At the transition-state theory on HSE06-D3(BJ)//r²SCAN+rVV10 with a CCSD(T) cluster correction level, the reaction O-Si(SiCl3)Cl2* + H2 → O-SiH(SiCl3)Cl* + HCl (co-reactant's ligand exchange; following O-H* + Si2Cl6 → O-Si(SiCl3)Cl2* + HCl; the grafted Si is bonded to one O of the surface; SiCl3 = trichlorosilyl) on SiO2(101) (α-cristobalite, 4.9 single silanols/nm²) (1.63 nm² supercell) (remark: r2SCAN+rVV10 missed its lab check on barriers) shows a log10(r/s⁻¹) per free site from the gas at 1 Torr and 100 °C of -26.1, a log10(r/s⁻¹) per free site from the gas at 1 Torr and 200 °C of -19.8, a log10(r/s⁻¹) per free site from the gas at 1 Torr and 300 °C of -15.6 and a log10(r/s⁻¹) per free site from the gas at 1 Torr and 400 °C of -12.7. According to transition-state theory on HSE06-D3(BJ)//r²SCAN+rVV10 with a CCSD(T) cluster correction, the etch step (*Si)2(*SiH)Si• + NF3(g) → (*Si)2(*SiH)SiF + NF2(g) (the dangling bond taking F from NF3) on (2×1)-reconstructed Si(100) surface with each dimer atom capped by a single H (1.18 nm² surface cell) (remark: this method missed its lab check on barriers; semilocal DFT tends to lower or remove radicals' barriers) has a log10(r/s⁻¹) for barrier crossing per vacant site from the gas at 1 Torr and 25 °C of -1.4, a log10(r/s⁻¹) for barrier crossing per vacant site from the gas at 1 Torr and 250 °C of 0.6, a log10(r/s⁻¹) for barrier crossing per vacant site from the gas at 1 Torr and 600 °C of 1.9 and a log10 of the rate constant in s⁻¹ for reaction from the adsorbed state at 25 °C of 7.5. According to transition-state theory on RPBE//r²SCAN+rVV10, the etch step (*Ge)2(*GeH)Ge(OH) + HF(g) → (*Ge)(*GeH)GeF(OH) + *GeH (HF breaking the Ge-Ge back bond) on Ge(100)-(2×1), with one OH and one H on each dimer, and every OH on the same side of the row (at the Ge that starts bonded to O at 1.80, Ge at 2.44, Ge at 2.45 and Ge at 2.52 Å, whose 2.44 Å bond breaks, 1.28 nm² cell) (remark: r2SCAN+rVV10 missed its lab check on barriers) has a log10(r/s⁻¹) for barrier crossing per vacant site from the gas at 1 Torr and 250 °C of -10.8, a log10(r/s⁻¹) for barrier crossing per vacant site from the gas at 1 Torr and 600 °C of -5.5, a log10 of the rate constant in s⁻¹ for reaction from the adsorbed state at 25 °C of -17.1, a log10 of the rate constant in s⁻¹ for reaction from the adsorbed state at 250 °C of -4.3 and a log10 of the rate constant in s⁻¹ for reaction from the adsorbed state at 600 °C of 2.6. At the transition-state theory on r²SCAN+rVV10 level, the etch step (*N)2(*NH)HfF + HF(g) → (*N)2HfF2···*NH2 (HF adding across the Hf-N back bond (to *NH); Hf in place of the reacting Si atom; the site also has a dative bond to *NH) on β-Si3N4(0001) surface with 6.0 NH2 groups and 6.0 NH groups per nm² (1.50 nm² surface cell) (remark: this method missed its lab check on barriers) shows a log10(r/s⁻¹) for barrier crossing per vacant site from the gas at 1 Torr and 250 °C of 4.0, a log10(r/s⁻¹) for barrier crossing per vacant site from the gas at 1 Torr and 600 °C of 3.7, a log10 of the rate constant in s⁻¹ for reaction from the adsorbed state at 25 °C of 1.4, a log10 of the rate constant in s⁻¹ for reaction from the adsorbed state at 250 °C of 6.5 and a log10 of the rate constant in s⁻¹ for reaction from the adsorbed state at 600 °C of 9.3.